Simulation summary

We ran ωB97M-V without VV10//ωB97X-D3(BJ) on gaseous In(C5Me5)Me2 (name: dimethyl(pentamethylcyclopentadienyl)indium) (remark: not checked against measurements) and found that its isotropic static electronic polarizability is 27.1 Å3.
When gaseous InH(OH) (name: hydrido(hydroxo)indium) is calculated with ωB97M-V without VV10//ωB97X-D3(BJ) (remark: not checked against measurements), the isotropic static electronic polarizability is 7.46 Å3.
When gaseous Mg(OH)(OiPr) (name: hydroxo(isopropoxo)magnesium) is calculated with ωB97M-V without VV10//ωB97X-D3(BJ) (remark: not checked against measurements), the isotropic static electronic polarizability is 10.1 Å3.
We ran ωB97M-V without VV10//ωB97X-D3(BJ) on gaseous GaH(OH) (name: hydrido(hydroxo)gallium) (remark: not checked against measurements) and found that its isotropic static electronic polarizability is 6.07 Å3.
We ran ωB97M-V without VV10//ωB97X-D3(BJ) on gaseous Ag(MeCp) (name: (methylcyclopentadienyl)silver) (remark: not checked against measurements) and found that its isotropic static electronic polarizability is 16.1 Å3.
When gaseous In(O2CH) (name: (formato)indium) is calculated with ωB97M-V without VV10//ωB97X-D3(BJ) (remark: not checked against measurements), the isotropic static electronic polarizability is 8.83 Å3.
When gaseous HfHCl3 (name: trichlorohydridohafnium) is calculated with ωB97M-V without VV10//ωB97X-D3(BJ) (remark: not checked against measurements), the isotropic static electronic polarizability is 12.2 Å3.
We ran ωB97M-V without VV10//ωB97X-D3(BJ) on gaseous Hf(NCO)3 (name: tris(isocyanato)hafnium) (remark: not checked against measurements) and found that its isotropic static electronic polarizability is 17.4 Å3.
We ran ωB97M-V without VV10//ωB97X-D3(BJ) on gaseous Ru(dmbd)(CO)3 (name: tricarbonyl(2,3-dimethylbutadiene)ruthenium) (remark: not checked against measurements) and found that its isotropic static electronic polarizability is 22.2 Å3.
We ran ωB97M-V without VV10//ωB97X-D3(BJ) on gaseous SbEtCl2 (name: dichloro(ethyl)antimony) (remark: not checked against measurements) and found that its isotropic static electronic polarizability is 14.1 Å3.
When gaseous Si(iPr)Cl3 (name: trichloro(isopropyl)silane) is calculated with ωB97M-V without VV10//ωB97X-D3(BJ) (remark: not checked against measurements), the isotropic static electronic polarizability is 15.1 Å3.
We ran ωB97M-V without VV10//ωB97X-D3(BJ) on gaseous C2H3 (name: vinyl radical) (remark: not checked against measurements) and found that its isotropic static electronic polarizability is 4.03 Å3.